DFT results

| crystal | space group | system | theory | remark | result |
|---|---|---|---|---|---|
| TaMoCN | P3m1, trigonal | (112̄0) surface plane, 8.8 Å thin film | DFT-PBE | doubtful | electronic density of states near the Fermi level (within about 0.2 eV) 0.370 states/eV per atom |
| Mg₄AlSb | R3̄m, rhombohedral | (112̄0) surface plane, 9.4 Å thin film | PBEsol+D3(BJ) | doubtful | electronic density of states near the Fermi level (within about 0.2 eV) 0.142 states/eV per atom |
| WAlN₂ | P3m1, trigonal | (112̄0) surface plane, 7.4 Å thin film | rSCAN | - | electronic density of states near the Fermi level (within about 0.2 eV) 0.141 states/eV per atom |
| ZrTaN₂ | P3̄m1, trigonal | - | optB88-vdW | - | electronic density of states near the Fermi level (within about 0.2 eV) 0.403 states/eV per atom; average Fermi velocity 4.960 10⁵ m/s |
| Si₂CGe | P3m1, trigonal | (112̄0) surface plane, 5.2 Å thin film | RPBE | doubtful | electronic density of states near the Fermi level (within about 0.2 eV) 0.082 states/eV per atom |
| SnSi | Pmma, orthorhombic | - | DFT-PBE | - | electronic density of states near the Fermi level (within about 0.2 eV) 0.141 states/eV per atom |
| LaPd₂As₂ | I4/mmm, tetragonal | (1 0 0) surface plane, 4.3 Å thin film | WC | - | electronic density of states near the Fermi level (within about 0.2 eV) 0.543 states/eV per atom |
| rock-salt InSe | - | - | DFT-PBE | - | electronic density of states near the Fermi level (within about 0.2 eV) 0.514 states/eV per atom; average Fermi velocity 8.179 10⁵ m/s |
| WC-type MoN | - | - | DFT-PBEsol | - | electronic density of states near the Fermi level (within about 0.2 eV) 0.555 states/eV per atom; average Fermi velocity 6.180 10⁵ m/s |
| TaNiSi | F4̄3m, cubic | (1 1 0) surface plane, 7.9 Å thin film | DFT-PBE | - | electronic density of states near the Fermi level (within about 0.2 eV) 0.412 states/eV per atom |
| Ta2NbAl9 | C2/m | (100) surface, 13.6 Å film | DFT (LDA) | - | electronic density of states near the Fermi level (within about 0.2 eV) 0.420 states/eV per atom |
| RuPd₄AlI₂ | I4/mmm, tetragonal | - | DFT (LDA) | - | electronic density of states near the Fermi level (within about 0.2 eV) 0.883 states/eV per atom |
| VW2CN2 | Amm2 | (010) surface, 7.1 Å film | r²SCAN+rVV10 | - | electronic density of states near the Fermi level (within about 0.2 eV) 0.504 states/eV per atom |
| PtNiCuAl2 | P3m1 | (11-20) surface, 8.1 Å film | DFT-PBE | - | electronic density of states near the Fermi level (within about 0.2 eV) 0.532 states/eV per atom |
| BaCo2As2 | I4/mmm | (101) surface, 3.7 Å film | r²SCAN+rVV10 | - | electronic density of states near the Fermi level (within about 0.2 eV) 0.601 states/eV per atom; spin polarization around the Fermi energy -19.11 % |
| BaNiS2 | P4/nmm | (100) surface, 4.3 Å film | DFT-PBE | doubtful | electronic density of states near the Fermi level (within about 0.2 eV) 1.046 states/eV per atom |
| WMoGeSi3 | Amm2 | - | r²SCAN+rVV10 | - | electronic density of states near the Fermi level (within about 0.2 eV) 0.074 states/eV per atom |
| TiNi2AuZn2 | P4mm | (110) surface, 4.2 Å film | DFT-PBE | - | electronic density of states near the Fermi level (within about 0.2 eV) 0.750 states/eV per atom |
| face-centered cubic Ag | - | (1 1 1) surface plane, 16.8 Å thin film | DFT-PBE | - | electronic density of states near the Fermi level (within about 0.2 eV) 0.287 states/eV per atom |
| MnCu₂ | P3̄m1, trigonal | (0001) surface plane, 18.7 Å thin film | DFT (LDA) | doubtful | electronic density of states near the Fermi level (within about 0.2 eV) 1.083 states/eV per atom |
| MoSi2C3 | Imm2 | (010) surface, 19.3 Å film | DFT-PBE | - | electronic density of states near the Fermi level (within about 0.2 eV) 0.388 states/eV per atom |
| rutile-type IrO₂ | - | (1 0 0) surface plane, 11.2 Å thin film | DFT-PBE | - | electronic density of states near the Fermi level (within about 0.2 eV) 0.795 states/eV per atom |
| Au | Fm3̄m, cubic | (1 1 0) surface plane, 4.3 Å thin film | DFT-PBEsol | - | electronic density of states near the Fermi level (within about 0.2 eV) 0.384 states/eV per atom |
| WMoSi₄ | C2/m, monoclinic | (1 0 0) surface plane, 3.9 Å thin film | DFT-PBE | - | electronic density of states near the Fermi level (within about 0.2 eV) 1.084 states/eV per atom |
| Au₄Cu | R3̄m, rhombohedral | - | DFT-PBEsol | - | electronic density of states near the Fermi level (within about 0.2 eV) 0.283 states/eV per atom |
| Fe₃CoNi₂ | C2/m, monoclinic | - | DFT-r2SCAN | - | electronic density of states near the Fermi level (within about 0.2 eV) 0.824 states/eV per atom; spin polarization around the Fermi energy -67.29 %; largest local spin magnetic moment μ_spin 2.920 μB |
| In | I4/mmm, tetragonal | - | DFT-PBE | - | electronic density of states near the Fermi level (within about 0.2 eV) 0.459 states/eV per atom; average Fermi velocity 14.53 10⁵ m/s |
| TaMoSe₄ | Cm, monoclinic | - | DFT (LDA) | - | electronic density of states near the Fermi level (within about 0.2 eV) 0.539 states/eV per atom |
| FeB-type TiSi | Pnma, orthorhombic | - | DFT-PBE | - | electronic density of states near the Fermi level (within about 0.2 eV) 0.308 states/eV per atom |
| PtNiGe₂ | Pmc2₁, orthorhombic | (0 1 0) surface plane, 12.1 Å thin film | DFT-PBE | - | electronic density of states near the Fermi level (within about 0.2 eV) 0.562 states/eV per atom |
| CoNiSi₂ | P2₁, monoclinic | (1 0 0) surface plane, 4.4 Å thin film | DFT-PBEsol | - | electronic density of states near the Fermi level (within about 0.2 eV) 0.578 states/eV per atom |
| tetragonal CsO₂ | I4/mmm, tetragonal | - | PBE+D3(BJ) | - | electronic density of states near the Fermi level (within about 0.2 eV) 2.121 states/eV per atom; average Fermi velocity 0.958 10⁵ m/s |